First-principles data

Within r2SCAN+rVV10, Ni<sub>3</sub>CsTe<sub>4</sub> [P6/mmm] (non-spin-polarized) is found to have a cell volume per atom of 30.9 Å3/atom.

Within r2SCAN+D4, Ag2Bi4Se7 [R-3m] is found to have a ΔE<sub>f</sub> of -0.33 eV per atom.

The (107) face of Mn<sub>2</sub>Sr<sub>2</sub>OSe<sub>2</sub>F<sub>2</sub> [I4/mmm] was studied in r²SCAN, where its E<sub>surf</sub> equals 0.74 J m⁻².

Within HSE, ZnSiO<sub>3</sub> [C2/c] is found to have a calculated min. direct gap of 4.90 eV.

Within r2SCANh, Tc<sub>8</sub>AlLi<sub>5</sub>N<sub>16</sub> [C2/m] is found to have a magnetization M of 0.00 μB/atom.

Within r2SCAN+rVV10, Ta2SiO7 [P-1] is found to have a density ρ of 6.63 g/cm³, an energy above the lowest-energy combination of other phases of 18 meV atom⁻¹ and a cohesive energy E<sub>c</sub> of 7.23 eV per atom.

MoNb<sub>3</sub>O<sub>8</sub> [Cm] was studied in r2SCAN+U, where its cell volume per atom equals 13.9 Å3/atom.

Mn<sub>3</sub>MgO<sub>4</sub> [P-43m] was studied in r2SCAN+U, where its magnetization M equals 0.00 μB/atom.

Within r²SCAN, OsMgNdPbO<sub>6</sub> [P2<sub>1</sub>] is found to have a ΔE<sub>f</sub> of -2.23 eV per atom.

InTiSrSi<sub>2</sub> [P-1] was studied in r²SCAN, where its density ρ equals 4.63 g/cm³, its energy above the lowest-energy combination of other phases equals 87 meV atom⁻¹, its cohesive energy E<sub>c</sub> equals 4.19 eV per atom and its DOS(E<sub>F</sub>) equals 0.30 per eV per atom.

Within r²SCAN, Fe<sub>3</sub>Ta [Cmcm] is found to have a bulk modulus B of 188 GPa.

Within r²SCAN, Cu<sub>2</sub>Ni<sub>3</sub>W [P2<sub>1</sub>/m] is found to have a cell volume per atom of 11.6 Å3/atom.